| formula | space group | system | functional | result |
|---|---|---|---|---|
| Ga6Te3Se2S | - | 2D sheet | DFT-PBEsol | avg. NN distance r_NN 2.486 angstrom; distance between the outermost atomic planes 4.935 angstrom; a-axis lattice constant 6.721 angstrom; avg. distance from Se to its 3 NNs 2.522 angstrom; avg. distance from S to its 3 NNs 2.403 angstrom |
| scandium indium nitride ScInN2 | P4/mmm | (110) facet, 11.4 Å thin film | DFT-PBEsol | avg. NN distance r_NN 2.232 angstrom; film thickness (nucleus to nucleus) 9.213 angstrom; shortest interatomic distance 2.157 angstrom |
| magnesium zinc oxide MgZn2O3 | Imm2 | (010) facet, 14.7 Å thin film | DFT-PBE | avg. NN distance r_NN 1.959 angstrom; film thickness (nucleus to nucleus) 12.96 angstrom; shortest interatomic distance 1.869 angstrom |
| CdI2-type titanium ditelluride | - | 2D sheet, 1-layer-thick film | PBE+D3(BJ) | avg. NN distance r_NN 2.757 angstrom; distance between the outermost atomic planes 3.533 angstrom; a-axis lattice constant 3.667 angstrom |
| NbMoPd2Si2 | Pmn21 | (100) surface, 7.4 Å film | DFT-PBE | avg. NN distance r_NN 2.450 angstrom; film thickness (nucleus to nucleus) 5.797 angstrom; shortest interatomic distance 2.375 angstrom |
| sodium tin phosphide NaSnP | P6_3mc | (11-20) facet, 7.7 Å thin film | DFT (LDA) | avg. NN distance r_NN 2.617 angstrom; film thickness (nucleus to nucleus) 6.212 angstrom; shortest interatomic distance 2.501 angstrom |
| intermetallic RhAl3 (110) | P4/mmm | 10.1 Å thin film | DFT-PBE | avg. NN distance r_NN 2.629 angstrom; film thickness (nucleus to nucleus) 8.224 angstrom; shortest interatomic distance 2.540 angstrom |
| silica (SiO2) | - | (0001)-oriented film, about 7 Å thick, with selenium in place of the outermost oxygen | DFT-PBEsol | avg. NN distance r_NN 1.696 angstrom; distance between the outermost atomic planes 8.250 angstrom; separation between a replacement atom and the closest atom in the rest of the thin film 2.075 angstrom |
| MgTe | Fm-3m | (001) surface, 9.0 Å film | DFT-r2SCAN | avg. NN distance r_NN 2.902 angstrom; film thickness (nucleus to nucleus) 6.120 angstrom; shortest interatomic distance 2.822 angstrom |
| FeB-type YNi (001) | - | 10.8 Å thin film | DFT-PBEsol | avg. NN distance r_NN 2.586 angstrom; film thickness (nucleus to nucleus) 9.511 angstrom; shortest interatomic distance 2.419 angstrom |
| orthorhombic silver sulfate (010) | - | 11.3 Å thin film | DFT-r2SCAN | avg. NN distance r_NN 1.731 angstrom; film thickness (nucleus to nucleus) 10.02 angstrom; shortest interatomic distance 1.473 angstrom |
| body-centered cubic gold (111) | - | 3.7 Å thin film | DFT-PBEsol | avg. NN distance r_NN 2.696 angstrom; film thickness (nucleus to nucleus) 2.645 angstrom; shortest interatomic distance 2.645 angstrom |